With hybrid DFT (HSE06), we obtain for In4La3Ge2 in No. 12 a ΔEf of -0.7 eV per atom.
With DFT (PBEsol), we obtain for Cd2PbSe3 in No. 156 a ΔEf of -0.4 eV per atom.
With hybrid DFT (HSE06), we obtain for Cs2ThBr6 in Fm-3m a ΔEf of -2.1 eV per atom.
With hybrid DFT (HSE06), we obtain for Sn2SiGeO8 in No. 51 a ΔEf of -1.9 eV per atom.
With DFT (r2SCAN), we obtain for Ca2KCsP2 in No. 99 a ΔEf of -1.0 eV per atom.
Calculations on Al5NiCu4 in No. 123 with AM05 yield a ΔEf of -0.3 eV per atom.
With r2SCAN+D3(BJ), we obtain for C18H10Cl2As2O4 in P21/c a ΔEf of -0.2 eV per atom.
With rMS-RPBEl, we obtain for NiLaSb2 in No. 129 a ΔEf of -0.8 eV per atom.
Calculations on In6Rh4Nb3Sc3 in No. 38 with revTPSS (remark: doubtful: it includes the strain energy of another functional's geometry) yield a ΔEf of -0.4 eV per atom.
Calculations on InAuNi2 in No. 123 with DFT-LDA (remark: doubtful: it includes the strain energy of another functional's geometry) yield a ΔEf of -0.1 eV per atom.
Calculations on Hg4Zn2S3Te3 in P3m1 with AM05 (remark: doubtful: it includes the strain energy of another functional's geometry) yield a ΔEf of -0.2 eV per atom.
Calculations on Zr3Rh3Al2Ga in Amm2 with MACE-MPA-0 (machine-learned potential) yield a ΔEf of -0.9 eV per atom.
Calculations on In8P3Sb5 in Cm (Cm order with 42% unlike pairs) with PET-OMat-S (machine-learned potential) yield a ΔEf of -0.1 eV per atom.
Calculations on AlZn4Rh5 in No. 123 with DFT (PBEsol) yield a ΔEf of -0.5 eV per atom.
With rMS-RPBEl, we obtain for W2Ta3 in No. 139 a ΔEf of -0.1 eV per atom.
Calculations on Al2Co4FeCr in No. 166 with LAK (remark: doubtful: it includes the strain energy of another functional's geometry) yield a ΔEf of -0.2 eV per atom.
With DFT (r2SCAN), we obtain for Al3In2As2Sb3 in Cm a ΔEf of -0.3 eV per atom.
With DFT (r2SCAN), we obtain for TiAg2N2 in No. 164 a ΔEf of -0.3 eV per atom.
With r2SCAN-L, we obtain for H2ZnF4 in No. 12 (remark: doubtful: it includes the strain energy of another functional's geometry) a ΔEf of -1.9 eV per atom.
Calculations on PbFeCa2O6 in No. 87 with vdW-DF-cx (remark: not the ground state; doubtful: it includes the strain energy of another functional's geometry) yield a ΔEf of -2.0 eV per atom.
With DFT (PBEsol), we obtain for Au2PtTi3 in No. 123 a ΔEf of -0.5 eV per atom.
Calculations on HgPdV2S4 in No. 149 with DFT (r2SCAN) yield a ΔEf of -0.8 eV per atom.
With DFT (PBEsol), we obtain for CuLaCaS3 in No. 63 a ΔEf of -1.7 eV per atom.
With RPA@r2SCAN, we obtain for RuWV4 in No. 123 a ΔEf of -0.2 eV per atom.
With r2SCAN+rVV10, we obtain for ZrSn2Te6 in P-31c (remark: doubtful: it includes the strain energy of another functional's geometry) a ΔEf of -0.4 eV per atom.
With r2SCAN+D3(BJ), we obtain for TaZrHfTe6 in No. 146 a ΔEf of -0.8 eV per atom.
With DFT (r2SCAN), we obtain for V3C in No. 63 a ΔEf of -0.4 eV per atom.
With r2SCAN+SOC, we obtain for IrSb in No. 216 a ΔEf of 0.2 eV per atom.
With DFT (PBEsol), we obtain for CaCuOS in P4/nmm a ΔEf of -1.1 eV per atom.
With DFT (PBEsol), we obtain for CuCoBa2N2 in No. 47 a ΔEf of -0.4 eV per atom.
Calculations on Ga5Fe in No. 140 with DFT (PBEsol) yield a ΔEf of -0.1 eV per atom.
Calculations on RuCuCe2Si2 in No. 115 with DFT (PBEsol) yield a ΔEf of -0.5 eV per atom.